Calculated properties

bare (100) face of TiN, surface Ti atom (bonded to 5 N, and to C of the adsorbate; 0.1 Å below the adsorbate-free surface's top heavy atom; one of 2 alike) beside intact adsorbed AlMe3, surface coverage 0.86 nm⁻²
functional: r2SCAN ΔSCF on r2SCAN+rVV10 geometries
remark: its lab check passed, but had no case like this
Ti 2p3/2 relative binding energy (substrate line set to zero): 0.07 eV
initial-state Ti 2p3/2 chemical shift referenced to the substrate signal: 0.17 eV
final-state contribution to the Ti 2p3/2 core-level shift relative to the substrate peak: -0.10 eV

clean C54-TiSi₂(001), surface Ti atom (bonded to 7 Si, and to O and C of the adsorbate; level with the adsorbate-free surface's top heavy atom; one of 2 alike) beside intact adsorbed W(CO)6, surface coverage 0.64 nm⁻²
functional: PBEsol ΔSCF on r2SCAN+rVV10 geometries
remark: its lab check passed, but had no case like this; the thin slab distorts; the surface is metastable, as it has a lower form; at best metastable, as a reacted form is lower
Ti 2p3/2 relative binding energy (substrate line set to zero): 0.63 eV

hydroxylated anatase TiO₂(001) at a terminal OH coverage of 4.7 nm⁻², Ti atom (in C9H21O6Ti; bonded to 3 O, and to 2 O of the surface) of the adsorbed product of the step O-Ti(OiPr)3* + O3 → O-Ti(OiPr)2(OCMe2-OOOH)* (earlier: Ti(OiPr)4 binds at O-H and loses OiPr as iPrOH), surface coverage 0.78 nm⁻²
functional: r2SCAN ΔSCF on r2SCAN+rVV10 geometries
remark: its lab check passed, but had no case like this; the real surface's full reconstruction is left out; the product may have lower forms; less sure for a transition metal in a compound
Ti 2p3/2 relative binding energy (substrate line set to zero): -0.86 eV
initial-state Ti 2p3/2 chemical shift referenced to the substrate signal: -1.28 eV
final-state contribution to the Ti 2p3/2 core-level shift relative to the substrate peak: 0.42 eV